DFT results

Crystal & Case & Theory & Remark & Result \\
\hline
RhCp adsorbed on Rh(211) & - & optB88-vdW//rev-vdW-DF2 & the same calculation in rev-vdW-DF2 missed its lab check & formation energy referenced to solid Rh and gas-phase CH4 and H2 3.82 eV \\
peroxo species hosting self-trapped holes (charge state +2) in amorphous In-Ga-Zn-O (cation composition 3:2:1) & on atoms within a few Å of an O site at the top of the valence band, originally bonded to Zn at 1.90 Å, Ga at 1.90 Å, Zn at 1.97 Å, In at 2.18 Å, Fermi level at the conduction band minimum, against the perfect film & DD-PBE0 & a learned potential made the glass; not checked against measurements, and a related check on crystals missed; one site in one model & energy of formation for charge state +2 3.78 eV \\
adsorbed SiBr2Cl on Si-terminated C54-TiSi2(111) & - & r2SCAN+rVV10//rev-vdW-DF2 & the same calculation in rev-vdW-DF2 missed its lab check & E_form using HCl, SiH4, HBr and H2 gases as references -3.33 eV \\
CH3C(O)O adsorbed on Ru(10-11) & - & RPBE//rev-vdW-DF2 & the same calculation in rev-vdW-DF2 missed its lab check & formation energy taking CH4(g), H2O(g) and H2(g) as reference states 1.83 eV \\
adsorbed SiBrCl on the silicon-terminated (210) surface of TiSi (indexed with b < c < a) & - & rev-vdW-DF2 & this method missed its lab check & E_form using HCl, SiH4, HBr and H2 gases as references -2.80 eV \\
Cu(C2H4) adsorbed on Cu(111) & - & r2SCAN+rVV10//rev-vdW-DF2 & the same calculation in rev-vdW-DF2 missed its lab check & formation energy referenced to solid Cu and gas-phase CH4 and H2 2.34 eV \\
Cl interstitial in an amorphous In-Zn mixed oxide (In:Zn = 1:3 by moles of metal) & at a site where it rests at charge -1 as a chloride ion, with Cl bonded to Zn at 2.37 Å, Zn at 2.56 Å, Zn at 2.73 Å, Zn at 2.74 Å, Zn at 2.79 Å, Zn at 2.84 Å, Fermi level at the conduction band minimum, against ½Cl2 & HISS & a learned potential made the glass; not checked against measurements; one site in one model; includes a lasting rearrangement of the glass & energy of formation for charge state -1 -0.57 eV \\
SiCl3/NbSi2(10-12) (Si-terminated) & - & RPBE//rev-vdW-DF2 & the same calculation in rev-vdW-DF2 missed its lab check & formation energy taking HCl(g), SiH4(g) and H2(g) as reference states -2.08 eV \\
molecule of N2 occupying an interstice of an amorphous InGaZnO4 network quenched at 3 kelvin per picosecond & vs. gas-phase N2, Fermi level set to the CB edge, site by a void, relaxed structure for q = 0: N2 molecule, zero metal coordination on each N & HSE06 (relaxed in HSE06) & a learned potential made the glass; not checked against measurements; without dispersion; one site in one model & energy of formation for charge state 0 1.41 eV \\
an O vacancy near the interface of amorphous HfO2 on amorphous InGaZn4O7 & 2.0 Å into the amorphous InGaZn4O7 from interface 2, at a site bonded to 1 Ga + 1 In + 2 Zn, Fermi level at the VBM of amorphous InGaZn4O7, against O2 molecules & hybrid DFT (HSE06) & one site in one model; includes a wider rearrangement of the stack; not converged with the cell's size; not checked against measurements & formation energy for a defect charge of +1 1.81 eV \\
SiOH adsorbed on tetragonal MoSi2(110) with mixed Mo/Si termination & - & optB88-vdW//rev-vdW-DF2 & the same calculation in rev-vdW-DF2 missed its lab check & formation energy taking H2O(g), SiH4(g) and H2(g) as reference states -1.31 eV \\
interstitial F in amorphous In2O3 & at a site where it rests at charge -1 as a fluoride ion, with F bonded to In at 2.20 Å, In at 2.23 Å, In at 2.25 Å, Fermi level at the conduction band minimum, against ½F2 & HISS & a learned potential made the glass; not checked against measurements; one site in one model & energy of formation for charge state -1 -3.86 eV \\
Rh(C2H5)F3 on the mixed aluminum/rhodium-terminated RhAl (110) surface & - & rev-vdW-DF2 & this method missed its lab check & ΔE_form (ref. Rh(s), CH4(g), HF(g), H2(g)) -0.10 eV \\
CH2CNHCH on the mixed cobalt/silicon-terminated CoSi (100) surface & - & optB88-vdW//rev-vdW-DF2 & the same calculation in rev-vdW-DF2 missed its lab check & formation energy taking CH4(g), NH3(g) and H2(g) as reference states 3.37 eV \\
N on O's site in amorphous In-Ga oxide (In:Ga = 1:1) & at an O site originally bonded to Ga at 1.81 Å, In at 2.05 Å, In at 2.21 Å, Fermi level at the conduction band minimum, against ½N2 and ½O2 & HSE06 (relaxed in HSE06) & a learned potential made the glass; not checked against measurements, and a related check on crystals missed; one site in one model & energy of formation for charge state +1 5.58 eV; energy of formation for charge state 0 4.84 eV; energy of formation for charge state -1 3.91 eV \\
Mo(cyclo[CCHCHCHCH])Cp adsorbed on Mo(111) & - & r2SCAN+rVV10//rev-vdW-DF2 & the same calculation in rev-vdW-DF2 missed its lab check & formation energy referenced to solid Mo and gas-phase CH4 and H2 9.03 eV \\